Computed values

MgBe₂PN in C2/m, #12 | PBE (remark: doubtful: it includes the strain energy of another functional's geometry) | E_mix (ref. MgBe₂N₂ and MgBe₂P₂, both P3̄m1): 226.8 meV per atom